Q: What does r2SCAN+rVV10 give for SrRuGe in P4/nmm?
A: The resistivity times mean free path along worst axis is 188 ×10⁻¹⁶ Ω m².

Q: What does DFT-r2SCAN give for the Sc-Pt-Ag compound ScPtAg₂ in I4/mmm, No. 139?
A: The resistivity times mean free path along worst axis is 19.6 ×10⁻¹⁶ Ω m².

Task: estimate the DFT-r2SCAN result for Pd12Bi3Te in P4/mmm.
Answer: resistivity times mean free path along worst axis 29.5 ×10⁻¹⁶ Ω m²

Q: What does DFT-r2SCAN give for the Y-Rh-Al compound Y₆RhAl₂ in P-62m, No. 189?
A: The resistivity times mean free path along worst axis is 47.2 ×10⁻¹⁶ Ω m² and the spin polarisation of current is 17 %.